Simulation summary

PBEsol predicts that Eu2ZnIn3 (Cm) has a total magnetic moment per atom of 2.32 μB/atom.
HSE06 predicts that 9R-BaRuO3 (R-3m) has a density of states within about 0.4 eV of the Fermi energy of 0.354 states/eV per atom.
PBEsol predicts that a neutral H interstitial in Mo3Zn (Pm-3n) (32-atom cell) has a density of states within about 0.4 eV of the Fermi energy of 0.643 states/eV per atom.
r2SCAN predicts that PtPd4Ag2Au2 (Immm) has an atomic volume of 16.0 Å^3/atom.
evGW0@r²SCAN predicts that Cl6 Cs1 In1 Pb1 (P312, trigonal) has a computed widest gap in the density of states around E_F of 6.480 eV and a computed electronic gap between occupied and empty levels of 6.480 eV.
HISS predicts that the (10-10) surface of Cd3S2Te (P63mc) (7.4 Å film) has a computed E_gap of 2.02 eV.
r2SCAN gives Mn4 O8 Sn1 (C2/m, monoclinic) (remark: not the ground state) a length of lattice vector a of 10.13 Å, a unit-cell edge length b of 5.632 Å and a c of 5.523 Å.
SCAN predicts that Rh3Pb2S2 (R-3m) has a density of states within about 0.4 eV of the Fermi energy of 0.482 states/eV per atom.
PBEsol gives the (100) surface of SnGe4Si (I-4m2) (4.1 Å film, hydrogen-capped) a surface energy referenced to the bulk and molecular H₂ of 0.326 J/m^2.
PBEsol gives Hf3 Pt4 Si4 Ta1 (Pm, monoclinic) an enthalpy of formation of -1.06 eV per atom.
optPBE-vdW predicts that Ge substituting for P in AgCuPS4 (I-4) (1 in 5) has a density of states within about 0.4 eV of the Fermi energy of 0.619 states/eV per atom.
r²SCAN+rVV10 predicts that Sb substituting for P (site 4 of 5) in In5GaP5As (P3m1) (1 in 20) has a ΔE_sub of 0.78 eV.
PBEsol predicts that Pd2Ge3 (Pnma) has an enthalpy of formation of -0.37 eV per atom.
PET-OMat-S (machine-learned potential) predicts that Co1 Mn1 Ni5 Pd1 (Amm2, orthorhombic) has an incompressibility of 182 GPa.
v2-sregTM predicts that a Pt substitutional on Ir in Ir1 Nb1 Ta2 (P4₂/mmc, tetragonal) (sublattice concentration 1/8) has a density of states within about 0.4 eV of the Fermi energy of 0.674 states/eV per atom.
HISS gives Eu substituting for Sr (14-fold site) in Sr5Bi3 (P63/mcm) (1 in 20) (remark: doubtful: the cells may be in different spin or electronic states, so their differences needn't come from the stated change) a density of states within about 0.4 eV of the Fermi energy of 0.050 states/eV per atom.
r2SCAN gives a N substitutional on O (next to 2 Ti and 1 V) in O8 Ti2 V1 W1 (Cmmm, orthorhombic) (sublattice concentration 1/16) (remark: not the ground state) a length of lattice vector a of 6.520 Å, a unit-cell edge length b of 6.603 Å, a c of 5.958 Å, a mean distance between the dopant and its 3 nearest neighbours of 1.893 Å and a lattice volume change on a per-atom basis of 0.254 %.
PBEsol gives a Bi substitutional on Ni in awaruite (Ni₃Fe) (sublattice concentration 1/24) a density of states within about 0.4 eV of the Fermi energy of 0.956 states/eV per atom, a spin polarization near the Fermi level of -61.16 % and a highest spin magnetic moment among all atomic sites of 2.861 Bohr magnetons.
HSE06 gives Ir5 Mo2 Pt1 (Amm2, orthorhombic) a density of states within about 0.4 eV of the Fermi energy of 0.553 states/eV per atom.
r2SCAN gives a Si substitutional on P (site 6 of 6) in Ga4 N1 P3 (Cm, monoclinic) (sublattice concentration 1/12) a length of lattice vector a of 12.28 Å, a unit-cell edge length b of 3.666 Å, a c of 12.83 Å, a mean distance between the dopant and its 4 nearest neighbours of 2.372 Å and a lattice volume change on a per-atom basis of 0.439 %.
r2SCAN predicts that Mg2 Pb1 Se2 Sn2 Te3 (Immm, orthorhombic) has an atomic volume of 28.6 Å^3/atom.
MACE-MPA-0 (machine-learned potential) predicts that a Cl substitutional on S in Ge6 S1 Se1 Te4 (P3m1, trigonal) (sublattice concentration 1/4) (remark: doubtful: it includes the strain energy of another functional's geometry) has a ΔE_sub of -0.58 eV.
r²SCAN+rVV10 gives a neutral Te-on-Cr antisite in Cr2 Sn1 Te4 (I4₁/amd, tetragonal) (28-atom supercell, referenced to the pure elements) (remark: doubtful: it includes the strain energy of another functional's geometry) a formation energy of 1.60 eV.
rSCAN predicts that a Ti substitutional on Cd in hexagonal cadmium selenide (Ti doping level: 25%) has a computed widest gap in the density of states around E_F of 1.442 eV and a computed electronic gap between occupied and empty levels of 0.000 eV. Experimentally, undoped CdSe (α, P63mc) has a band gap of 1.74 eV (298 K).